Task: estimate the HSE06 result for tetragonal Ba$_{2}$STe [P4/mmm, No. 123].
Answer: V/N 38.6 Å3/atom

Task: estimate the r2SCAN0 result for rhombohedral Cd$_{4}$Zn$_{3}$S$_{6}$Se [R3m, No. 160] (under an applied pressure of 3 GPa).
Answer: calculated lowest direct bandgap 2.802 eV

Q: What does DD-r2SCANH give for tetragonal CdBe$_{4}$SSe$_{4}$ [I$\bar{4}$m2, No. 119]?
A: The calculated lowest direct bandgap is 3.759 eV.

Task: estimate the PBEsol result for orthorhombic WPt [Pmma, No. 51].
Answer: bulk modulus 328 GPa

Q: What does HSE06 give for trigonal CaMg$_{5}$As$_{4}$ [P$\bar{3}$m1, No. 164] ((10$\bar{1}$0) plane strained biaxially by -4.5%, remaining dimensions unchanged)?
A: The softest optical mode frequency at q = 0 (negative if unstable) is 76.97 1/cm.

Task: estimate the optPBE-vdW result for Cs2PdH4 [P42/mnm].
Answer: calculated E$_{g}$ 2.83 eV

Task: estimate the M06-SX result for MgTlF$_{3}$ fluoroperovskite.
Answer: calculated lowest direct bandgap 5.604 eV

Task: estimate the LC-ωPBE result for tetragonal K$_{2}$HgSnSe$_{4}$ [I$\bar{4}$2m, No. 121] (under an applied pressure of 4 GPa).
Answer: calculated lowest direct bandgap 7.238 eV